Computed values

Calculations on GeSi4 (space group C2/m) (+3% axial strain along [010] at fixed cross-section) with DFT (PBE) yield a mean distance to the nearest neighbour of 2.388 Å, a shortest distance from Si to its first shell of neighbours of 2.376 Å and a longest distance from Si to its first shell of neighbours of 2.446 Å. Calculations on a nanosheet of ZrMoSe2Te2 (in the ZrVSe2Te2 lattice) with DFT-LDA yield a mean distance to the nearest neighbour of 2.627 Å, a height between the outermost atoms of 3.521 Å and a mean distance from the Mo site to its 6 nearest neighbours of 2.652 Å. Calculations on PbHgO2 (space group Pmma) (in the PbCdO2 lattice) with PBE+D3(BJ) yield a mean distance to the nearest neighbour of 2.333 Å and a mean distance from the Hg site to its 5 nearest neighbours of 2.483 Å. With DFT (PBEsol), we obtain for Nb2AlC MAX phase (space group P63/mmc) (+2% biaxial strain parallel to (11-20), zero out-of-plane strain) a mean distance to the nearest neighbour of 2.363 Å, a shortest distance from Nb to its first shell of neighbours of 2.178 Å and a longest distance from Nb to its first shell of neighbours of 2.194 Å. Calculations on CsMoF3 (space group Pm-3m) (in the CsMnF3 lattice) with DFT (PBEsol) yield a mean distance to the nearest neighbour of 2.322 Å and a mean distance from the Mo site to its 6 nearest neighbours of 2.144 Å. With DFT (PBE), we obtain for a nanosheet of WMoS2Te2 (ε_biax = +4% in plane) a mean distance to the nearest neighbour of 2.553 Å, a height between the outermost atoms of 3.729 Å, a shortest distance from W to its first shell of neighbours of 2.392 Å and a longest distance from W to its first shell of neighbours of 2.923 Å. With DFT (PBEsol), we obtain for La2TaSbO8 (space group Cm) (+2% biaxial strain in the (010) plane, other dimensions held) a mean distance to the nearest neighbour of 2.043 Å, a shortest distance from O to its first shell of neighbours of 1.908 Å and a longest distance from O to its first shell of neighbours of 2.107 Å. With r2SCAN meta-GGA, we obtain for Ti2Pt2GeSi (space group Pmn21) (+1% axial strain along [010] at fixed cross-section) a mean distance to the nearest neighbour of 2.500 Å, a shortest distance from Ti to its first shell of neighbours of 2.653 Å and a longest distance from Ti to its first shell of neighbours of 3.448 Å. Calculations on TaWMo2N4 (space group P3m1) (+1% uniaxial strain along [0001], other dimensions held) with DFT (PBEsol) yield a mean distance to the nearest neighbour of 2.181 Å, a shortest distance from Mo to its first shell of neighbours of 2.163 Å and a longest distance from Mo to its first shell of neighbours of 2.200 Å. Calculations on PtNiSi (space group I-4m2) (in the PtPdSi lattice) with DFT (PBEsol) yield a mean distance to the nearest neighbour of 2.454 Å and a mean distance from the Ni site to its 4 nearest neighbours of 2.454 Å. Calculations on TiMoN2 (space group P-3m1) (in the ZrMoN2 lattice) with DFT (PBEsol) yield a mean distance to the nearest neighbour of 2.223 Å and a mean distance from the Ti site to its 6 nearest neighbours of 2.214 Å. With r2SCAN meta-GGA, we obtain for MgCdSnGeO6 (space group R3) (+3% biaxial strain parallel to (0001), zero out-of-plane strain) a mean distance to the nearest neighbour of 2.012 Å, a shortest distance from O to its first shell of neighbours of 1.928 Å and a longest distance from O to its first shell of neighbours of 2.129 Å. With rev-vdW-DF2, we obtain for CoAgTe4 (space group P2/m) (+1.5% biaxial strain parallel to (001), zero out-of-plane strain) a mean distance to the nearest neighbour of 2.609 Å, a shortest distance from Co to its first shell of neighbours of 2.545 Å and a longest distance from Co to its first shell of neighbours of 2.607 Å. With DFT (PBEsol), we obtain for Li3Al2 (space group R-3m) (+3% biaxial strain parallel to (0001), zero out-of-plane strain) a mean distance to the nearest neighbour of 2.767 Å and a longest distance from Li to its first shell of neighbours of 3.286 Å. Calculations on MnFeCo3Ni3 (space group P-4m2) (-3% biaxial strain parallel to (001), zero out-of-plane strain) with r2SCAN meta-GGA yield a mean distance to the nearest neighbour of 2.405 Å, a shortest distance from Co to its first shell of neighbours of 2.405 Å and a longest distance from Co to its first shell of neighbours of 2.517 Å. With rev-vdW-DF2, we obtain for SbBN2 (space group Cmm2) (in the AlBN2 lattice) a mean distance to the nearest neighbour of 1.502 Å and a mean distance from the Sb site to its 3 nearest neighbours of 1.902 Å. With r2SCAN meta-GGA, we obtain for Y3Ga2Al3N8 (space group Pm) (on the lattice of In3Ga2Al3N8) a mean distance to the nearest neighbour of 1.916 Å and a mean distance from the Y site to its 4 nearest neighbours of 2.192 Å. Calculations on HfSiO4 (space group P21) with DFT (PBEsol) yield a mean distance to the nearest neighbour of 1.677 Å, a lattice constant a of 5.803 Å, a lattice constant b of 9.451 Å, a lattice constant c of 5.803 Å and a β of the conventional cell of 120.0 °. With DFT (PBEsol), we obtain for GaAlS3 (space group Cm) (in the GaAlSe3 lattice) a mean distance to the nearest neighbour of 2.375 Å and a mean distance from the S site to its first shell of neighbours of 2.477 Å. Calculations on AuFeOTe (space group Cmme) (-2.25% biaxial strain parallel to (001), zero out-of-plane strain) with DFT (PBE) yield a mean distance to the nearest neighbour of 2.403 Å, a shortest distance from Te to its first shell of neighbours of 2.894 Å and a longest distance from Te to its first shell of neighbours of 2.894 Å. With DFT (PBE), we obtain for MgZnO2 (space group R-3m) (+1.5% biaxial strain parallel to (0001), zero out-of-plane strain) a mean distance to the nearest neighbour of 2.158 Å, a shortest distance from Mg to its first shell of neighbours of 2.147 Å and a longest distance from Mg to its first shell of neighbours of 2.147 Å. With DFT (PBEsol), we obtain for AlWCO (space group P3m1) (in the AlWCN lattice) a mean distance to the nearest neighbour of 1.924 Å and a mean distance from the O site to its 4 nearest neighbours of 1.936 Å. Calculations on Ti2GeO6 (space group C222) (in the Ti2SnO6 lattice) with DFT (PBE) yield a mean distance to the nearest neighbour of 1.831 Å and a mean distance from the Ge site to its 4 nearest neighbours of 1.808 Å. Calculations on a sheet of BiSb3S6 with DFT (PBE) yield a mean distance to the nearest neighbour of 2.575 Å, a height between the outermost atoms of 6.599 Å, a lattice constant a of 3.909 Å, a lattice constant b of 7.266 Å and a mean distance from the S site to its first shell of neighbours of 2.857 Å.